According to transition-state theory on r2SCAN+rVV10, (1,3-cyclohexadiene)(p-cymene)ruthenium adsorbed on a full inhibitor layer of (dimethylamino)trimethylsilane (bound by SiMe3(NMe2) + H* → SiC3H9* + C2H7N; 0.7 per nm²) on methylated amorphous SiO2 (a model of SiOCH), with 2.8 Si-CH3 and 1.4 OH per nm² (1.45 nm² cell, gas at 10 Pa) (remark: not checked against measurements; one patch of a glass that a learned potential made; the slab may have a lower form; with estimated vibrations) has a log10 of the equilibrium fractional coverage by the intact molecule at 250 °C, ignoring reactions of -8.1.